Calculated properties

Within MACE-MPA-0 (machine-learned potential), orthorhombic MnCoPd2 (Pmmm, No. 47) (+0.5% uniaxial strain along [001]) is found to have an energy difference ΔE with respect to the unstrained lattice of 0.183 meV/atom and a uniaxial normal stress (compression negative) of 0.804 GPa.

Within MACE-MPA-0 (machine-learned potential), B3 AlSb (+4.5% biaxial strain in the (111) plane) is found to have an energy difference ΔE with respect to the unstrained lattice of 36.34 meV/atom and a half-trace of the in-plane stress tensor (compression negative) of 3.974 GPa.

Within GFN1-xTB (tight binding), orthorhombic InGa2As3 (Imm2, No. 44) (+1.5% uniaxial strain along [001]) is found to have an energy difference ΔE with respect to the unstrained lattice of 0.899 meV/atom and a uniaxial normal stress (compression negative) of 0.765 GPa.

tetragonal ordered Zr0.5Ti0.5N (P4/mmm, No. 123) (-1.2% biaxial strain in the (001) plane) was studied in MACE-MPA-0 (machine-learned potential), where its energy difference ΔE with respect to the unstrained lattice equals 5.618 meV/atom and its half-trace of the in-plane stress tensor (compression negative) equals -6.946 GPa.

Mo4S3Se4Te (Cm) (-1.6% uniaxial strain along [010]) was studied in PET-MAD-S 1.6+D3(BJ) (machine-learned potential), where its energy difference ΔE with respect to the unstrained lattice equals 2.642 meV/atom and its uniaxial normal stress (compression negative) equals -2.688 GPa.

A 2D sheet of GeSb2SeTe3 (-1% uniaxial strain along a shortest lattice vector) was studied in CHGNet 0.3.0 (machine-learned potential), where its energy difference ΔE with respect to the unstrained lattice equals 0.094 meV/atom and its uniaxial stress (tension positive) equals -0.142 N/m.

Within PET-MAD-S 1.6 (machine-learned potential), tetragonal Y2PCl3 (P4/mmm, No. 123) (-4.5% biaxial strain in the (100) plane) is found to have an energy difference ΔE with respect to the unstrained lattice of 66.31 meV/atom and a half-trace of the in-plane stress tensor (compression negative) of -9.761 GPa.

Li2CdSiS4 (I-4) (-2% uniaxial strain along [001]) was studied in r2SCAN, where its energy difference ΔE with respect to the unstrained lattice equals 0.713 meV/atom and its uniaxial normal stress (compression negative) equals -0.511 GPa.

Within GFN1-xTB (tight binding), orthorhombic CoNiSi2 (Pmn21, No. 31) (+1% biaxial strain in the (100) plane) is found to have an energy difference ΔE with respect to the unstrained lattice of 1.071 meV/atom and a half-trace of the in-plane stress tensor (compression negative) of 1.562 GPa.

Within PET-OMat-S (machine-learned potential), 2H-SiC (P63mc, No. 186) (-0.75% biaxial strain in the (0001) plane) is found to have an energy difference ΔE with respect to the unstrained lattice of 2.202 meV/atom and a half-trace of the in-plane stress tensor (compression negative) of -4.553 GPa.

tetragonal ordered Ga0.75Al0.25As (I-42m, No. 121) (+1.5% biaxial strain in the (100) plane) was studied in GFN1-xTB (tight binding), where its energy difference ΔE with respect to the unstrained lattice equals 2.487 meV/atom and its half-trace of the in-plane stress tensor (compression negative) equals 1.102 GPa.

rhombohedral Fe3Co3S8 (R-3m, No. 166) (+1.5% biaxial strain in the (0001) plane) was studied in SevenNet-0 (machine-learned potential), where its energy difference ΔE with respect to the unstrained lattice equals 2.666 meV/atom and its half-trace of the in-plane stress tensor (compression negative) equals 1.937 GPa.

tetragonal ordered Zn0.5Hg0.5I2 (P-4m2, No. 115) (+2.4% biaxial strain in the (001) plane, other dimensions held) was studied in PBE+D3(BJ), where its energy difference ΔE with respect to the unstrained lattice equals 5.123 meV/atom and its half-trace of the in-plane stress tensor (compression negative) equals 0.874 GPa.

costibite CoSbS (Pmn21) (-1% biaxial strain in the (100) plane) was studied in optB88-vdW, where its energy difference ΔE with respect to the unstrained lattice equals 2.607 meV/atom and its half-trace of the in-plane stress tensor (compression negative) equals -2.408 GPa.

rhombohedral TlLuS2 (R-3m, No. 166) (+2% uniaxial strain along [0001], other dimensions held) was studied in PBEsol, where its energy difference ΔE with respect to the unstrained lattice equals 2.583 meV/atom and its uniaxial normal stress (compression negative) equals 1.907 GPa.

PtNiGeSi (Pmn21) (+1.5% shear strain between [100] and [010]) was studied in PET-OMat-S (machine-learned potential), where its energy difference ΔE with respect to the unstrained lattice equals 0.662 meV/atom and its tangential stress equals 0.986 GPa.